DFT results

* Cd3ZnTe2Se2 (space group C2): vdW-DF-cx volume 30.2 A^3/atom
* Ca1 P1 Pt1 (11-20) (space group P-6m2), 4.0 Å film: r2SCAN+D3(BJ)+SOC near-Fermi-level density of states (DOS, window half-width ≈ 0.2 eV) 0.659 states/eV per atom
* MoRuAl (space group I4mm), (110) surface, 8.3 Å film: HSE06 electron work function 4.63 eV
* B8 Nb7 Ru6 (space group P6/m), point defect P_{B} (6-fold site), 1 in 16: HSE06 substitution energy E_sub 0.07 eV
* Au1 In6 Pd5 (space group P2/m), neutral point defect Au_{Pd} (site 1 of 3), 24-atom cell, from the pure elements: r2SCAN-L (remark: doubtful: it includes the strain energy of another functional's geometry) formation energy 1.03 eV
* Na1 P1 Zn1 (space group P6_3/mmc), point defect Li_{Zn}, 1 in 8: PBEsol (remark: doubtful) total spin magnetic moment of the cell 0.142 Bohr magnetons, max. atomic spin moment m_s 0.021 Bohr magnetons
* Co11 Cu3 (space group P-6m2): r²SCAN length of lattice vector a 2.473 angstrom, cell length c 28.75 angstrom
* As1 Au2 P1 Sr2 (11-20) (space group P-6m2), 8.8 Å film: HSE06 (remark: doubtful: it includes the strain energy of another functional's geometry) γ_surf 0.74 J/m^2
* Cr1 F6 Tl2 (11-20) (space group P-3m1), 8.7 Å film: HSE06 conduction band minimum below the vacuum level 5.84 eV
* Au1 Ca2 Ge4 Ir3 (space group P-4m2), neutral point defect V_{Au}, 40-atom cell, from the pure elements: LDA (remark: doubtful: it includes the strain energy of another functional's geometry) formation energy 0.30 eV
* Ca3 In12 Sn1 (space group P4/mmm), point defect Mg_{In} (site 3 of 5), 1 in 24: HSE06 substitution energy E_sub 0.12 eV
* Pd1 S2 Se4 V2 (space group C2/m), nanosheet, 1 layer: optPBE-vdW electron work function 5.51 eV
* Ir2 Ti3 W1 (110) (space group P4/mmm), 8.8 Å film: rev-vdW-DF2 electron work function 4.62 eV
* Cu2 Ir1 Mg3 (10-10) (space group P-3m1), 11.4 Å film: rev-vdW-DF2 near-Fermi-level density of states (DOS, window half-width ≈ 0.2 eV) 0.367 states/eV per atom
* Ca2Pt2Sn (space group Immm): PBEsol lowest zone-centre optic mode frequency (negative when imaginary) 71.62 cm-1
* Ca3 In1 N3 (space group Cmcm): SevenNet-l3i5 (machine-learned potential) volume 17.4 A^3/atom
* Ga3 Y1 (10-11) (space group R-3m), 10.4 Å film: r²SCAN mean nearest-neighbor separation 2.778 angstrom, vertical distance between the film's topmost and bottommost nuclei 9.133 angstrom, shortest nearest-neighbor distance 2.596 angstrom
* Bi1 Ti6 Zn1 (space group P-6m2), neutral point defect V_{Ti} (site 2 of 2), 24-atom cell, from the pure elements: PBEsol formation energy 1.51 eV
* In2 Te1, film, in (110) orientation,, about 12 Å thick: LDA near-Fermi-level density of states (DOS, window half-width ≈ 0.2 eV) 0.369 states/eV per atom
* Cr1 Mo2 N4 Nb1 (space group P3m1), point defect Ta_{Nb}, 1 in 4: HSE12s (remark: doubtful: the cells may differ in a second way, such as a distortion that only some of them made, so their differences needn't come from the stated change) near-Fermi-level density of states (DOS, window half-width ≈ 0.4 eV) 0.341 states/eV per atom
* wurtzite ZnTe (space group P63mc), Sn substituting for Te, 1 in 18: HSE06 (remark: doubtful: it includes the strain energy of another functional's geometry) substitution energy E_sub 3.53 eV
* LuRhSn (space group P31m), neutral Rh-on-Sn antisite, 27-atom cell, from the pure elements: HSE06 (remark: doubtful: it includes the strain energy of another functional's geometry) formation energy 1.31 eV
* Mo1 Se2 Te2 V1 (space group Pm), nanosheet, 2 layers: r²SCAN calculated band-gap energy 0.00 eV
* L12 TaCo3 (space group Pm-3m), (311) surface, 5.4 Å film: PBEsol near-Fermi-level density of states (DOS, window half-width ≈ 0.2 eV) 1.250 states/eV per atom, spin polarization near the Fermi level -52.15 %, max. atomic spin moment m_s 1.378 Bohr magnetons